DFT results

Calculations on an O atom (bonded to 1 Ga and 2 Zn; 2.29 Å from the defect) at interstitial H (charge +1; as a hydroxyl; nearest metals Zn at 2.3 Å, Ga at 2.4 Å, Zn at 2.8 Å, Zn at 2.9 Å and Zn at 3.1 Å) in amorphous InGaZnO4 of low density (5.53 g/cm³) with r2SCAN (remark: not checked against measurements; a learned potential made the glass; without the cell's charged background, about 0.2 eV higher per unit of positive charge; with the core hole its sign may differ) yield an initial-state O 1s binding-energy shift (relative to its element's mean in the defect-free film) of -0.04 eV and an initial-state O 1s binding-energy shift (relative to the same atom without the defect) of 0.25 eV.